We ran DFT-r2SCAN on Ta₄Ti₂ZrHfGe₄ [Amm2] (P = 8 GPa) and found that its mean density of states in a window of roughly ±0.4 eV centred on E_F is 0.490 states/eV per atom.
We ran r²SCAN+SOC on Ta4GeSi7 [P4mm] and found that its mean density of states in a window of roughly ±0.4 eV centred on E_F is 0.259 states/eV per atom.
When TaAsSe [Pbcm] is calculated with DFT (LDA), the mean density of states in a window of roughly ±0.4 eV centred on E_F is 0.520 states/eV per atom.
We ran r²SCAN+SOC on Cu₃Au₃Ti₂ZrHf₃ [Cmm2] (under uniaxial strain of +1.2% in the [001] direction) and found that its mean density of states in a window of roughly ±0.4 eV centred on E_F is 0.504 states/eV per atom.
We ran optB88-vdW on ε-Ti₂N [P4₂/mnm] and found that its mean density of states in a window of roughly ±0.4 eV centred on E_F is 0.540 states/eV per atom.
When In₂AlZnSr₂ [P1] is calculated with DFT-r2SCAN, the mean density of states in a window of roughly ±0.4 eV centred on E_F is 0.358 states/eV per atom and the max. Γ phonon freq. (computed cell) is 241.5 cm-1.
When AlSc₃O [Pm-3m] is calculated with PBEsol+SOC, the mean density of states in a window of roughly ±0.4 eV centred on E_F is 0.663 states/eV per atom.
We ran DFT (LDA) on Ni₉W₂Cr [P-3m1] and found that its mean density of states in a window of roughly ±0.4 eV centred on E_F is 1.231 states/eV per atom, its spin polarization near the Fermi level is 22.59 % and its highest spin moment of any atom is 2.743 μB.